[DD-r²SCANH with spin-orbit coupling] Ba(IO3)2·H2O in P-1: theoretical band gap = 6.51 eV
[DFT (PBEsol)] Al4Cu3Si4 in Ibam: formation energy = -0.01 eV per atom
[r2SCAN meta-GGA] Ni3U in P63/mmc: volume = 13.9 Å³ per atom
[r2SCAN meta-GGA] GeS3Sc4 in Pmmm: density = 3.89 g/cm³, energy above competing phases = 14 meV/atom, states at Fermi level = 0.37 per eV per atom
[r²SCAN+rVV10] GeBrCl2 in C2/c: formation energy = -0.68 eV per atom
[r²SCAN+U] La3TaV2O9 in P21/c: net magnetic moment = 0.00 μB per atom
[phonons alone in r²SCAN, at 300 K] InNSc2 in P63/mmc: mean free path of electrons at 300 K = 6.6 nm
[r2SCAN meta-GGA] HfZr2GeO8 in I-42m: volume = 10.9 Å³ per atom
[r2SCAN meta-GGA] Mo2NTa in P4/nmm: volume = 13.2 Å³ per atom
[r2SCAN meta-GGA] B2CoFe5 in I-4m2, (118)-oriented surface: surface energy = 2.72 J/m²
[HSE06 hybrid DFT] Cs2NaIrF6 in Fm-3m: theoretical band gap = 4.46 eV
[r2SCAN meta-GGA] Ho2O2(SO4) in C2/c: density = 7.34 g/cm³, energy above competing phases = -52 meV/atom